Calculated properties

When the bond scission of adsorbed Ru(CO)3 that gives Ru(CO)2* and CO* on the Al-terminated (100) surface of RuAl is calculated with RPBE//rev-vdW-DF2, the ETS − EIS, with the adsorbed reactant as initial state is 1.77 eV.

When a Ga atom (bonded to 5 O; 2.71 Å from the defect) at an O vacancy holding one H (charge +1; as H on metal; the missing O was bonded to 1 Ga and 3 Zn; nearest metals Zn at 1.7 Å, Zn at 1.9 Å, Zn at 2.1 Å, Ga at 2.7 Å and In at 3.5 Å) in amorphous indium gallium zinc oxide with an atomic ratio of In:Ga:Zn = 1:2:1 is calculated with DFT-r2SCAN (remark: such values missed their lab check; a learned potential made the glass; the sign means little, as η is near 1), the ⁷¹Ga NMR quadrupolar coupling parameter C_Q is -24.6 MHz and the quadrupolar asymmetry is 0.97.

When Al(C2H5)3 on the Al/Ni-terminated (110) surface of NiAl at an initial C2H5 coverage of 5.3 nm⁻² (periodic surface cell of 0.94 square nanometres) is calculated with RPBE//rev-vdW-DF2 (remark: a rough estimate, and no saddle), the energy barrier for the molecule to penetrate the adlayer, relative to the gas phase is 3.64 eV.

We ran HSE06 ΔSCF on r2SCAN geometries on a vacant Ga site neighboring a H interstitial in hexagonal GaN (charge -2, atom: Ga with 4 N at 1.86 to 2.00 Å, 3.1 Å from the defect) (remark: such values missed their lab check, which had only other elements) and found that its Ga 2p core-level binding energy shift from the defect-free crystal is -1.13 eV.

We ran PBEsol ΔSCF on r2SCAN+rVV10 geometries on an S atom (bonded to H and C, and to Si of the surface) of intact adsorbed PhSH on dried amorphous SiO2, with strained, exposed Si and 1.4 free OH per nm² (coverage 0.69 per nm²) (remark: not checked against measurements; one small patch, and a learned potential made the glass; the surface is metastable, as it has a lower form) and found that its core-level S 2p3/2 binding-energy shift (relative to S bonded to H and C in gaseous PhSH) is 1.37 eV.

We ran r2SCAN-D4//ωB97X-D3(BJ) on the process CF3CN(g) + e⁻ → CF3C(g) + N⁺(g) + 2e⁻ (parent molecule: trifluoroacetonitrile) and found that its thermochemical threshold at 0 K is 23.84 eV.

We ran r2SCAN-D4//ωB97X-D3(BJ) on the gas-phase dissociative electron attachment e⁻ + Hf(NMe2)3(OEt) → Hf(NMe2)2(OEt)⁻ + NMe2 (remark: not checked against measurements) and found that its thermochemical threshold at 0 K is 3.73 eV.

We ran PBEsol + Boltzmann transport on YRh2Si2 (space group I4/mmm) (remark: the same calculation in r2SCAN missed its lab check) and found that its ρa(295 K), phonon-limited is 23.3 μΩ·cm, its electron-phonon resistivity at 295 K along [001] is 10.7 μΩ·cm and its orientationally averaged phonon-limited resistivity at 295 K is 16.7 μΩ·cm.

When one Nb atom on a substrate-free 1H-MoS2 single layer with an isolated S vacancy in the upper atomic plane of S is calculated with rev-vdW-DF2 on r2SCAN+rVV10 geometries (remark: the same calculation in r2SCAN+rVV10 missed its lab check), the E_bind at the most favourable binding site, free-atom reference, positive when bound is 5.92 eV, the energy at the penetration transition state, referenced to the free atom is -1.74 eV, the relative energy of the deepest site (zero: adatom on pristine sheet) is -2.95 eV and the transition-state energy for passing through the sheet, relative to an adatom on the pristine sheet is 1.23 eV.

We ran r2SCAN+rVV10 on NO adsorbed on bare C54-TiSi2(001) (coverage 0.64 per nm², intact) (remark: the thin slab distorts; the surface is metastable, as it has a lower form; at best metastable, as a reacted form is lower in r2SCAN+rVV10) and found that its deformation energy of the surface is 0.27 eV, its adsorbate deformation energy is 1.85 eV, its interaction energy of the strained adsorbate and surface in the distortion/interaction analysis is -5.90 eV, its nonlocal vdW term of the adsorption energy is -0.15 eV, its ΔZPE of adsorption is 0.06 eV and its highest adsorbate harmonic frequency is 907 cm^-1.

When the reaction chain-C6* → CCCCC* + C* on Si-terminated PtSi(011) (axes b < a < c) (chain-C6: a chain of bare carbon atoms) is calculated with rev-vdW-DF2 (remark: this method missed its lab check), the ETS − EIS, with the adsorbed reactant as initial state is 2.60 eV.

We ran scalar-relativistic r2SCAN on an isolated system of one neutral aluminum atom and one neutral bromine atom (lowest-energy electronic state found) and found that its energy gap between the two lowest electronic configurations found at 0.25 Å is 0.13 eV, its energy gap between the two lowest electronic configurations found at 0.3 Å is 0.32 eV, its energy gap between the two lowest electronic configurations found at 0.35 Å is 0.09 eV, its energy gap between the two lowest electronic configurations found at 0.4 Å is 0.06 eV, its energy gap between the two lowest electronic configurations found at 0.45 Å is 0.16 eV and its energy gap between the two lowest electronic configurations found at 0.5 Å is 0.37 eV.

When CoH(PF3)* → Co(PF3)* + H* on the Si-terminated CoSi2(111) surface is calculated with r2SCAN+rVV10//rev-vdW-DF2 (remark: the same calculation in rev-vdW-DF2 missed its lab check), the ETS − EIS, with the adsorbed reactant as initial state is 0.18 eV.

We ran r2SCAN-D4//ωB97X-D3(BJ) on the gas-phase dissociative electron attachment e⁻ + WO2(NMe2) → WO(NMe2) + O⁻ (remark: not checked against measurements) and found that its thermochemical threshold at 0 K is 6.22 eV.

We ran r2SCAN + defect scattering theory on Al on Si's site in ZrSi2 (space group Cmcm) (the 4c Si site whose nearest neighbor is Si at 2.60 Å) (remark: not checked against measurements) and found that its direction-averaged residual resistivity per atomic percent in the dilute limit is 4.16 μΩ cm per at.%, its Δρ0,a/c in the dilute limit is 2.36 μΩ cm per at.%, its b-axis residual resistivity per atomic percent in the dilute limit is 8.59 μΩ cm per at.% and its specific residual resistivity along the c axis (dilute limit) is 1.53 μΩ cm per at.%.

We ran scalar-relativistic LDA on an isolated pair of neutral K and Zn atoms (lowest electronic state found, classical scattering by the repulsive part of the potential, by centre-of-mass energy) (remark: not checked against measurements) and found that its MTCS at 100 eV is 3.41 Å², its MTCS at 300 eV is 1.96 Å², its MTCS at 1000 eV is 1.02 Å² and its MTCS at 3000 eV is 0.503 Å².